First-principles data

Task: estimate the DFT (r2SCAN) result for Rh₂PtGa₂ [P3̄m1].
Answer: density of states at the Fermi level with spin-orbit coupling 0.42 per eV per atom

Task: estimate the DFT (r2SCAN) result for UNpFeIr [F-43m].
Answer: formation energy per atom -0.38 eV/atom

Q: What does r²SCAN+rVV10 give for C12H10BrCuN6 [P-1]?
A: The average Cu Bader charge is 0.73 e, the average C Bader charge is 0.35 e, the average N Bader charge is -0.97 e, the average H Bader charge is 0.16 e and the average Br Bader charge is -0.70 e.

Q: What does DFT (r2SCAN) give for TiNiPd [C2/m]?
A: The average volume of titanium atoms by Bader partitioning is 9.4 Å³, the average volume of nickel atoms by Bader partitioning is 13.6 Å³ and the average volume of palladium atoms by Bader partitioning is 18.0 Å³.

Task: estimate the DFT (r2SCAN) result for TaRhSi [P2₁/m].
Answer: average volume of tantalum atoms by Bader partitioning 13.8 Å³, average volume of rhodium atoms by Bader partitioning 16.8 Å³ and average volume of silicon atoms by Bader partitioning 13.0 Å³

Q: What does DFT (r2SCAN) give for CuAl [P2₁/m]?
A: The bulk modulus K is 121 GPa.

Q: What does r²SCAN+U give for Ag₂NiSnF₈ [P2/m]?
A: The formation energy per atom is -2.06 eV/atom.

Task: estimate the DFT (r2SCAN) result for WMo₄Cr [P4/mmm].
Answer: density of states at the Fermi level with spin-orbit coupling 0.45 per eV per atom

Q: What does r²SCAN shifted to the HSE06 gap + SOC give for RbLiPb₂Cl₆ [R3]?
A: The ordinary index no at 589 nm (E ⊥ c) is 2.02 and the c-axis refractive index at 589 nm is 2.01.

Task: estimate the hybrid DFT (HSE06) result for CsI₂ [C2/m].
Answer: calculated min. direct gap 2.03 eV, calculated SOC-corrected band gap 1.92 eV and calculated lowest direct bandgap including spin-orbit interaction 1.94 eV

Task: estimate the hybrid DFT (HSE06) result for C₄H₆N₁₁NaO₂ [C2/c].
Answer: calculated min. direct gap 4.16 eV and calculated SOC-corrected band gap 4.15 eV

Task: estimate the DFT (r2SCAN) result for Cs₂RbAmF₆ [R3̄m].
Answer: energy above hull (E_hull) 35 meV per atom, cohesive energy (E_coh) 4.30 eV/atom, density 4.82 g/cm^3 and formation energy E_f calculated with spin–orbit coupling (SOC) -3.350 eV/atom